RPBE//rev-vdW-DF2 run on the reaction Ru(C6H6)(chd)* + O* → Ru(cyclo[CH2CHCHCHCHCH])(C6H6)* + OH* on Ru(10-15) precovered with 5.9 O per nm², 1.69 nm² cell, chd: 1,3-cyclohexadiene (remark: the layer rearranges into a higher form than its reference, and a lower one may exist; an adsorbate's ring lies on the surface, and has nearly left its metal; the barrier may be far too high, as the path may not begin at the reactant's lowest pose; the search may have missed a lower arrangement of the layer) finished: activation barrier from the separately adsorbed reactants = 1.91 eV
PBEsol on r2SCAN geometries run on Al3Ru2 [I4/mmm], vacancy-assisted Co migration, substitutional on the Al site, paired with an Al vacancy, chemical potentials limited by the elemental phases or spontaneous vacancy formation, competing compounds neglected (remark: the same calculation in r2SCAN missed its lab check; an upper bound; diffusion in real samples may be far faster) finished: activation energy of diffusion with equilibrium vacancies (Ru-rich) = 2.77 eV, activation energy of diffusion with equilibrium vacancies (Al-rich) = 3.89 eV
DD-PBE0 on HSE06 geometries run on AlN, defect pair of a substitutional Ca impurity at the Al site and a substitutional Mg impurity at the Al site, charge 0, spin 1, about Cs symmetry, nucleus: Mg with 4 N at 2.00 to 2.06 Å, part of the defect, 3.3 Å from the atom with the most spin (remark: the ground state is unsure) finished: quadrupole coupling eQVzz/h of ²⁵Mg = 8.40 MHz, net spin on the atom (in its Voronoi cell) = -0.002 electrons
transition-state theory on HSE06-D3(BJ)//r2SCAN+rVV10 with a ωB97M-V cluster correction run on β-Si3N4(0001) (F: 6.0 nm⁻², NH: 6.0 nm⁻²), etch step (*N)2(*NH)SiF + HF(g) + H2O(g) → (*N)(*NH)SiF2 + *NH + H2O(g) (HF breaking the Si-N back bond (to *N), with H2O as the proton's relay), in-plane cell area of 1.50 nm² (remark: r2SCAN+rVV10 missed its lab check on barriers) finished: log10 of the rate constant of crossing the barrier in s⁻¹ (from the adsorbed state, 25 °C) = -12.0, log10 of the rate constant of crossing the barrier in s⁻¹ (from the adsorbed state, 250 °C) = -2.5, log10 of the rate constant of crossing the barrier in s⁻¹ (from the adsorbed state, 600 °C) = 2.5
HSE06 ΔSCF run on layer of (100)-oriented o-Hf0.5Zr0.5O2 with an amorphous SiO2 underlayer, Hf atom (bonded to 6 O at 1.93 to 2.52 Å; 2.4 Å from the defect's centre; 1.4 Å into the orthorhombic Hf0.5Zr0.5O2 from the interface) at an O vacancy (charge +2; 0.4 Å into the orthorhombic Hf0.5Zr0.5O2 from the interface) in a stack (remark: atoms' shifts narrowly missed their lab check; one small model of the interface; the alloy is an ordered stand-in; the frozen core made Hf's shifts 21% too large in test molecules; not converged with the cell's size) finished: core-level Hf 4f binding-energy shift (relative to the same atom without the defect) = 0.29 eV
optB88-vdW//rev-vdW-DF2 run on BH3* + Cl* → BH2* + HCl* on Ir(111) predosed to 7.8 Cl per nm², A = 1.03 nm² (remark: not checked against measurements; the layer rearranges into a higher form than its reference, and a lower one may exist; an adsorbed state may be short-lived; the search may have missed a lower arrangement of the layer) finished: reaction energy (each species adsorbed separately) = 0.14 eV
ωB97M-V/SMD//B3LYP-D4 run on the second transition state in the aqueous cleavage of the Si-Si bond of SiF3-SiH(SiH3)2 (a cluster model of silicon) by water, 3 further explicit waters, in pure water, associative path; at this point: Si-O forms finished: Si-Si Wiberg bond order (bond to the leaving group) = 0.88, intrinsic atomic orbital charge on the central Si = 1.65 e, intrinsic atomic orbital charge on the leaving Si = -0.06 e, Si-O Wiberg bond order (forming bond) = 0.12
DFT-r2SCAN run on SnO2 (tetragonal, P42/mnm) with 1.04% Se occupancy of the O site (5.7×10²⁰ cm⁻³), neutral dopants repeated periodically, r2SCAN lattice constants of the undoped host, site symmetry m (Cs), SOC neglected (remark: not checked against measurements; another form is close in energy, and other methods may prefer it) finished: calculated mean energy of the Se p level in the gap (above the valence band edge) = 0.63 eV, calculated bottom of the Se p level in the gap (above the valence band edge) = 0.62 eV, calculated top of the Se p level in the gap (above the valence band edge) = 0.64 eV, filling of the Se p level in the gap = 100 %, share on Se of the Se p level in the gap = 45 %
LAK with a full core hole on r2SCAN geometries run on non-crystalline In-Zn oxide of metal composition In:Zn = 1:2, O atom (neighbours Zn at 1.99 Å (which has 4 O), In at 2.09 Å (5 O), In at 2.18 Å (6 O)), quenched structure 1, no defects, broadening of 1 eV, energy axis shifted so the ZnO peak matches experiment (remark: not checked against measurements; a learned potential made the glass) finished: peak cross-section of the O K-edge absorption (1st of 2 peaks) = 0.91 Mb, peak cross-section of the O K-edge absorption (2nd of 2 peaks) = 0.76 Mb
r2SCAN ΔSCF on r2SCAN+rVV10 geometries run on α-cristobalite SiO2 (101) with silanol number αOH = 4.9 nm⁻² (single silanols), O atom (in C5H5MgO3; bonded to C and O; accepting an H bond from O; one of 2 alike) of the adsorbed product of the step O-Mg(C5H5)* + O3 → O-Mg(C5H5O3)* (earlier: MgCp2 binds at O-H and loses Cp as CpH), adsorbate coverage of 0.61 per nm² (remark: its lab check passed, but had no case like this; the product may have lower forms) finished: initial-state part of the O 1s shift (relative to the substrate's own line) = 1.14 eV
DFT-HSE06 run on A-La2O3, defect pair of a substitutional Zr impurity at the La site and a vacancy on the O sublattice, charge +2, spin 1/2, on the O site with 4 La at a mean 2.39 Å, about C3v symmetry, nucleus: Zr with 6 O at 2.14 to 2.18 Å, part of the defect, 4.04 Å from the atom with the most spin (remark: hardly checked against measurements for such a metal; the isotropic part is numerically unsure by about 3 MHz; the isotropic part lacks core polarization) finished: principal ⁹¹Zr hyperfine value (smallest in size) = 1.63 MHz, principal ⁹¹Zr hyperfine value (middle in size) = 6.19 MHz, principal ⁹¹Zr hyperfine value (largest in size) = 6.19 MHz
DD-PBE0 on HSE06 geometries run on cubic In2O3, substitutional Ru impurity at the In site, charge +1, spin 1, on the In site with 6 O at a mean 2.18 Å, about Ci symmetry, nucleus: In with 6 O at 2.12 to 2.30 Å, 3.34 Å from the atom with the most spin, mean of 2 alike finished: quadrupole coupling eQVzz/h of ¹¹⁵In = 171 MHz, net spin on the atom (in its Voronoi cell) = 0.009 electrons
B2GP-PLYP-D3(BJ)//ωB97X-D3(BJ) run on gaseous Nb(SH)3, name: tris(sulfanyl)niobium (remark: not checked against measurements; the neutral has a lower form; this method's vertical and adiabatic electronic energies are in an impossible order, so at least one is poor) finished: adiabatic electron affinity (the anion is rearranged) = 3.29 eV
DD-r2SCAN run on m-HfO2, defect pair of a substitutional Sn impurity at the Hf site and the Li interstitial, spin-polarized, total moment 0 μB at charge state +1 and 1 μB at charge state 0 (remark: one charge is never the lowest (negative U); the host also self-traps holes; from an extrapolated curve; such barriers missed their lab check, and real ones can be far lower) finished: Marcus capture barrier (hole capture at charge 0) = 2.43 eV
LAK with a full core hole on r2SCAN geometries run on amorphous In-Ga-Zn-O (In:Ga:Zn = 1:3:6), O atom (neighbours Zn at 1.94 Å (which has 4 O), Zn at 1.96 Å (4 O), Zn at 1.97 Å (4 O), In at 2.36 Å (6 O)), quenched structure 8, no defects, broadening of 1 eV, energy axis shifted so the ZnO peak matches experiment (remark: not checked against measurements; a learned potential made the glass) finished: peak cross-section of the O K-edge absorption (1st of 4 peaks) = 1.05 Mb, peak cross-section of the O K-edge absorption (2nd of 4 peaks) = 1.03 Mb, peak cross-section of the O K-edge absorption (3rd of 4 peaks) = 0.62 Mb, peak cross-section of the O K-edge absorption (4th of 4 peaks) = 0.54 Mb
optB88-vdW//rev-vdW-DF2 run on reaction HCl* + O* → OH* + Cl* on Al/Cu-terminated η2-CuAl(001) (axes b < c < a) (remark: not checked against measurements) finished: reaction energy (each species adsorbed separately) = -1.60 eV